Computed values

Q: What does r²SCAN ΔSCF on r²SCAN+rVV10 geometries give for a surface Si atom (bonded to 3 Co and 3 Si, and to O of the adsorbate; 0.1 Å below the adsorbate-free surface's top heavy atom) beside reacted EtCOOH (split into C3H5O (on Co and Si) and OH (on Si)) on clean Si-Co-Si trilayer-terminated CoSi2(111) (adsorbed at a surface density of 0.91 × 10¹⁴ per cm²) (remark: its lab check passed, but had no case like this; other products may be lower)?
A: The Si 2p3/2 binding energy (referenced to the Fermi level, calibrated to one measured line) is 99.72 eV, the Si 2p3/2 CLS relative to the substrate component is 0.34 eV, the Si 2p3/2 initial-state shift vs. the substrate line is 0.26 eV and the relaxation contribution to the Si 2p3/2 chemical shift with respect to the substrate peak is 0.08 eV.

Task: estimate the r²SCAN-D4//ωB97X-D3(BJ) result for the gas-phase reaction Hf(CH3O)3Cp + C6H5OH → Hf(OC6H5)(CH3O)3 + CpH (second reactant: a molecular model of a phenolic hydroxyl; surface modeled: an oxidised carbon mask, or a resist) (remark: not checked against measurements; part of the path wasn't followed, so the barrier may be higher).
Answer: ΔH‡(298 K) relative to separated reactants on the singlet surface 31.4 kJ/mol

Task: estimate the HSE06-D3(BJ)//r²SCAN+rVV10 result for the reaction O-H* + RuCpEt(CO)2 → O-Ru(C5H5)(CO)2* + C2H6 (RuCpEt(CO)2 = dicarbonyl(cyclopentadienyl)(ethyl)ruthenium) on methylated amorphous SiO2 with 2.8 Si-CH3/nm² and 1.4 OH/nm² (model of SiOCH) (1.45 nm² supercell) (remark: not checked against measurements; one patch of a glass that a learned potential made; the slab may have a lower form).
Answer: final-state energy with products adsorbed, relative to reactants at infinite separation -0.95 eV, reaction energy to the fully separated products, referenced to the separated reactants -0.57 eV and gaseous product desorption energy 0.38 eV

Q: What does r²SCAN+rVV10 give for a surface Mg atom (bonded to 5 O, and to F of the adsorbate; level with the adsorbate-free surface's top heavy atom; one of 2 alike) beside intact adsorbed CF2 on clean MgO(100) (adsorbed at a surface density of 0.71 × 10¹⁴ per cm²) (remark: at best metastable, as a reacted form is lower)?
A: The shortest Mg-O bond distance is 2.01 Å, the longest Mg-O bond distance is 2.21 Å and the length of the Mg-F bond to the adsorbed species is 2.23 Å.

Q: What does PBE0-D3(BJ)//ωB97X-D3(BJ) give for the gas-phase dissociative electron attachment e⁻ + Hdmap → dmap + H⁻ (parent molecule: 1-dimethylamino-2-propanol, dmap: 1-dimethylamino-2-propoxyl radical) (remark: not checked against measurements)?
A: The minimum energy thermochemically required for the reaction at 0 K is 3.62 eV.

Q: What does B3LYP-D4/C-PCM with no outer waters give for aqueous-phase [Co(H2PO2)(H2O)5]+ (octahedral, quartet, ligand bound by 1 O; ligand, in any protonation state: hypophosphite)?
A: The O–H bond length for the most positively charged H is 0.971 Å, the zero-point vibrational energy (ZPVE) is 395.7 kJ/mol and the coordination number of Co is 6.

Q: What does scalar-relativistic r²SCAN give for a two-atom system of uncharged La and Hg in free space (lowest-lying state found, taken as positive with the positive pole at Hg)?
A: The dipole moment at R = 1.5 Å is -7.20 D, the dipole moment at R = 1.6 Å is -7.46 D, the dipole moment at R = 1.8 Å is -3.94 D, the dipole moment at R = 2 Å is -3.33 D, the dipole moment at R = 2.2 Å is -2.55 D and the dipole moment at R = 2.4 Å is -1.55 D.

Q: What does LAK on r²SCAN geometries give for heavily doped InGaZnO4 (R3m) in which 1.4×10²¹ thallium atoms per cm³ replace 11.1% of the indium atoms (Ga/Zn layer-ordered crystal, periodic neutral dopants, pristine r2SCAN cell, no SOC) (remark: not checked against measurements)?
A: The dopant scattering strength for electrons 1.51 eV from the band edge at scattering vector 0.73 Å⁻¹, as rms matrix element times cell volume is 140 eV Å³.

Q: What does HSE06-D3(BJ)//r²SCAN+rVV10 give for the etch step (*NH)2(*O)SiF + HF(g) + H2O(g) → (*NH)(*O)SiF2 + *NH2 + H2O(g) (HF breaking the Si-N back bond, with H2O as the proton's relay) on amorphous Si2N2O with 1.7 NH2, 3.4 OH and 3.4 NH per nm² (at the Si that starts bonded to F at 1.59, O at 1.64, N at 1.69 and N at 1.71 Å, whose 1.71 Å bond breaks, 1.18 nm² cell) (remark: one patch of a glass that a learned potential made; one site of one small amorphous model; the surface is metastable, as it has a lower form)?
A: The calculated thin-slab bandgap (before the etch step, surface states included) is 5.19 eV, the highest occupied level of the slab relative to the vacuum level before reaction is -6.20 eV, the LUMO level of the slab before the etch step (E_vac = 0) is -1.02 eV and the calculated band gap of the thin slab at the transition state, including surface states is 5.17 eV.

Q: What does HSE06 on r²SCAN+rVV10 geometries give for polar orthorhombic ZrO2 with Ge substituting for 3.12% of the cations (fully relaxed at zero stress, one Zr31GeO64 special quasirandom structure, uniform switching path that exchanges the polar and spacer layers)?
A: The calculated bandgap (at the transition state) is 5.75 eV.

Task: estimate the PBEsol on r²SCAN geometries result for vacancy-assisted Fe migration in cubic titanium nitride (TiN) (space group Fm-3m) (substitutional on the N site, paired with V_N) (remark: not checked against measurements).
Answer: solute–vacancy binding enthalpy at 0 K (positive when the pair is bound) 0.02 eV

Task: estimate the r²SCAN on r²SCAN+rVV10 geometries result for a slab model of the orthorhombic Pca21 Hf0.5Zr0.5O2 (111) surface (free-standing, 5 cation layers) (polar along c, Hf and Zr ordered in alternate layers, after adsorption of 1 HF on each face of the 45 Å² cell) (remark: not checked against measurements).
Answer: energy of the uncleaved crystal above the bulk monoclinic phase (space group P21/c) 54.6 meV per cation

Task: estimate the optB88-vdW//r²SCAN+rVV10 result for the reaction Si3H8 → SiH(SiH3)2* + H* on a-Al2O3 (7.2 OH/nm²) (1.11 nm² supercell) (remark: not checked against measurements; a product has no bond to the surface, and might desorb; one patch of a glass that a learned potential made; the slab has a lower form).
Answer: energy of the adsorbed products relative to the separated reactants, with surface annealing -0.35 eV

Task: estimate the ωB97M-V/SMD//B3LYP-D4 with no outer waters result for the aqueous equilibrium [VO2(H2O)4]⁺ + C3H4O4 ⇌ [VO2(C3H4O4)(H2O)3]⁺ + H2O (ligand, in any protonation state: malonate) (remark: not checked against measurements, and ωB97M-V/SMD's mean absolute error on binding constants is 8.1 log units).
Answer: log10(K_eq) at T = 25 °C -1.2 and standard reaction Gibbs energy at 25 °C 6.7 kJ/mol

Task: estimate the LAK result for C40 NbSi2 (space group P6222) (remark: not checked against measurements).
Answer: ballistic conductance per unit area across the (0001) plane 0.342 ×10¹⁵ S/m², ballistic conductance per unit area across the (10-10) plane 0.353 ×10¹⁵ S/m², ballistic conductance per unit area across the (11-20) plane 0.368 ×10¹⁵ S/m², ballistic conductance per unit area across the (10-11) plane 0.379 ×10¹⁵ S/m² and direction-averaged specific Sharvin conductance 0.371 ×10¹⁵ S/m²

Q: What does DFT-LDA give for the 4-formula-unit SrTiO3 perovskite supercell with 1 Ba substituted for Sr ((111) film clamped to the lattice of SrRuO3, space group Pm, pseudocubic axes a ≤ b ≤ c) (remark: the same calculation in PBEsol on the r2SCAN+rVV10 structure missed its lab check; for one orientation of the dopants; its symmetry isn't settled)?
A: The ε_∞ along a is 6.41, the clamped-ion permittivity along the b axis is 6.36 and the high-frequency dielectric constant along c is 6.36.